At the r2SCAN+DMFT at 600 K with a fixed double counting, paramagnetic, from the conductivity under 0.5 eV level, Mn2Rh (I4/mmm) (double counting: fixed, bands: r2scan, kelvin: 600, wavelength: 5000) shows a plasma energy ħω_p from σ1(ω) below 0.5 eV in dynamical mean-field theory of 4.07 eV.
At the r2SCAN+DMFT at 600 K with a fixed double counting, paramagnetic, from the conductivity under 0.5 eV level, Fe6CoSi (R-3m) (double counting: fixed, bands: r2scan, kelvin: 600, wavelength: 5000) shows a plasma energy ħω_p from σ1(ω) below 0.5 eV in dynamical mean-field theory of 4.57 eV.
According to r2SCAN+DMFT at 600 K with no U on the anions, paramagnetic, from the conductivity under 0.5 eV, Ti3CN2 (C2/m) (double counting: following, bands: r2scan, kelvin: 600, wavelength: 5000) has a plasma energy ħω_p from σ1(ω) below 0.5 eV in dynamical mean-field theory of 5.99 eV.
According to r2SCAN+DMFT at 600 K with a fixed double counting, paramagnetic, from the conductivity under 0.5 eV, Heusler Ru2FeSn has a plasma energy ħω_p from σ1(ω) below 0.5 eV in dynamical mean-field theory of 3.88 eV.
According to r2SCAN+DMFT at 600 K with no U on the anions, paramagnetic, from the conductivity under 0.5 eV, IrVO5 (Pnma) (double counting: following, kelvin: 600, wavelength: 365) has a plasma energy ħω_p from σ1(ω) below 0.5 eV in dynamical mean-field theory of 2.65 eV.
At the r2SCAN+DMFT at 600 K with a fixed double counting, paramagnetic, from the conductivity under 0.5 eV level, MnNi2 (I41/amd) shows a plasma energy ħω_p from σ1(ω) below 0.5 eV in dynamical mean-field theory of 4.47 eV.
According to r2SCAN+DMFT at 600 K with no U on the anions and a fixed double counting, paramagnetic, from the conductivity under 0.5 eV, Ti5CuSb3 (P6_3/mcm) (double counting: fixed, kelvin: 600, wavelength: 633) has a plasma energy ħω_p from σ1(ω) below 0.5 eV in dynamical mean-field theory of 3.67 eV.
At the r2SCAN+DMFT at 600 K with no U on the anions, paramagnetic, from the conductivity under 0.5 eV level, Ti3O5 (C2/m) shows a plasma energy ħω_p from σ1(ω) below 0.5 eV in dynamical mean-field theory of 2.70 eV.
According to r2SCAN+DMFT at 600 K with a fixed double counting, paramagnetic, from the conductivity under 0.5 eV, PrMn2Ge2 (I4/mmm) has a plasma energy ħω_p from σ1(ω) below 0.5 eV in dynamical mean-field theory of 2.88 eV.
At the r2SCAN+DMFT at 600 K with a fixed double counting, paramagnetic, from the conductivity under 0.5 eV level, ZrCoSn (P-62m) shows a plasma energy ħω_p from σ1(ω) below 0.5 eV in dynamical mean-field theory of 2.25 eV.
At the r2SCAN+DMFT at 600 K with no U on the anions, paramagnetic, from the conductivity under 0.5 eV level, Ti9O2N4 (P-3c1) shows a plasma energy ħω_p from σ1(ω) below 0.5 eV in dynamical mean-field theory of 3.57 eV.
At the r2SCAN+DMFT at 600 K with no U on the anions, paramagnetic, from the conductivity under 0.5 eV level, Ruddlesden-Popper Sr2CoO4 shows a plasma energy ħω_p from σ1(ω) below 0.5 eV in dynamical mean-field theory of 2.24 eV.
At the r2SCAN+DMFT at 600 K with a fixed double counting, paramagnetic, from the conductivity under 0.5 eV level, LiFeSi (P21/m) (double counting: fixed, bands: r2scan, kelvin: 600, wavelength: 5000) shows a plasma energy ħω_p from σ1(ω) below 0.5 eV in dynamical mean-field theory of 3.50 eV.
According to r2SCAN+DMFT at 600 K with J = 1.5 eV and a fixed double counting, paramagnetic, from the conductivity under 0.5 eV, Fe3GaSi2 (P-3m1) (j: 1.5, double counting: fixed, bands: r2scan, kelvin: 600, wavelength: 5000) has a plasma energy ħω_p from σ1(ω) below 0.5 eV in dynamical mean-field theory of 4.15 eV.
According to r2SCAN+DMFT at 600 K with a fixed double counting, paramagnetic, from the conductivity under 0.5 eV, FeCoSi (Pnma) has a plasma energy ħω_p from σ1(ω) below 0.5 eV in dynamical mean-field theory of 3.83 eV.
According to r2SCAN+DMFT at 600 K with a fixed double counting, paramagnetic, from the conductivity under 0.5 eV, ZrFeCo (Imma) has a plasma energy ħω_p from σ1(ω) below 0.5 eV in dynamical mean-field theory of 4.34 eV.